First-principles data

According to HSE06 on r²SCAN geometries, an O atom (bonded to 1 In, 1 Ga and 2 Zn; 3.20 Å from the defect) at interstitial H (charge +1; as a hydroxyl; nearest metals Ga at 2.4 Å, Ga at 2.6 Å, Zn at 2.6 Å, Zn at 2.9 Å and Ga at 3.0 Å) in reduced-density amorphous InGaZnO₄ (ρ = 5.53 g cm⁻³) (remark: such values missed their lab check; a learned potential made the glass) has a quadrupole coupling C_Q of ¹⁷O of 2.64 MHz. According to r²SCAN+rVV10//rev-vdW-DF2, CH₃CHCH₂* dissociation to CH₂CHCH₂* + H* on the NiAl(110) surface exposing both Al and Ni (remark: not checked against measurements) has a reaction energy (each species adsorbed separately) of 0.07 eV. At the transition-state theory on PBE0-D3(BJ) level, the gas-phase reaction WO(OiPr)4 → WO(OH)(OiPr)3 + propene (remark: not checked against measurements) shows a log10 of the high-pressure rate constant in s⁻¹ (200 °C) of -11.0, a log10 of the high-pressure rate constant in s⁻¹ (300 °C) of -6.7 and a log10 of the high-pressure rate constant in s⁻¹ (400 °C) of -3.6. According to DFT-r2SCAN, molybdenum (Mo) (space group Im3̄m) (in compression along [111], other stresses relaxed) (remark: past the first instability in r2SCAN) has a stiffness of the softest long-wavelength acoustic wave (at 12% compressive strain) of 62.2 GPa, a stiffness of the softest long-wavelength acoustic wave (at 20% compressive strain) of -32.2 GPa and a stiffness of the softest long-wavelength acoustic wave (at 30% compressive strain) of -338.1 GPa. According to r²SCAN-D4/SMD//B3LYP-D4 with 12 explicit outer waters, the aqueous equilibrium [Ba(NH3)(H2O)8]²⁺ ⇌ [Ba(NH3)(OH)(H2O)5]⁺ + 2 H2O + H⁺ (remark: the same calculation in ωB97M-V/SMD missed its lab check; the method's mean absolute error on like measurements is 2.6 log units) has a pKa at 25 °C of 10.5. According to CCSD(T)//PBE0-D3(BJ), the gas-phase reaction BMe2(NHiPr) → BHMe2 + HN=CMe2 (remark: not checked against measurements) has a reaction enthalpy at 298 K of 215.6 kJ/mol. According to r²SCAN+rVV10, the β-Si₃N₄(0001) surface bearing 6.0 NH₂ and 6.0 NH per nm², with adsorbed CO₂ (coverage 0.67 per nm², intact) has a net Bader charge on the adsorbate of -0.03 e and a vacuum level shift on adsorption of 0.09 eV. According to r²SCAN-D4//ωB97X-D3(BJ), the gas-phase electron-impact dissociative ionization C₂F₃I + e⁻ → CF₂⁺ + CFI + 2e⁻ (parent molecule: trifluoroiodoethylene) has a thermochemical threshold energy at 0 K of 14.86 eV. At the r²SCAN+rVV10 level, an M-phase (P21/c) HfO₂ (111) film with 4 layers of metal ions and vacuum on both sides (bare) (remark: this method missed its lab check) shows a change from the bulk in the spacing between cation layers 1 and 2 (counted from the surface, mean of both faces) of -0.2 % and a change from the bulk in the spacing between cation layers 2 and 3 (counted from the surface, mean of both faces) of 0.3 %. According to rev-vdW-DF2, SiBr2 adsorbed on Si-terminated hexagonal MoSi2(10-11) (remark: some starts fell apart, so it may be short-lived) has a shortest bond from adsorbate Si to surface Si of 2.42 Å, a shortest bond from adsorbate Si to surface Mo of 2.50 Å and a longest Br-Si bond length within the adsorbate of 2.29 Å. According to DFT (LDA), zinc blende Al0.67Sc0.33N with Ge on 12.5% of the cation sites and compensating vacancies on 4.17% of the cation sites (stress-free, one quasi-random Al24Sc16Ge6N48 cell) (remark: not checked against measurements) has an energy relative to the wurtzite phase of 100.6 meV per formula unit. According to DFT-PBEsol, C11b WSi₂ with S substituted on W sites at the (114)[11̄0] symmetric tilt grain boundary (one solute atom per 0.82 nm²) (remark: not checked against measurements; a lower, rearranged form isn't counted) has a Rice-Wang change in the work of separation per solute atom (negative if embrittling) (solute at its most stable site on either fracture surface) of -2.28 eV.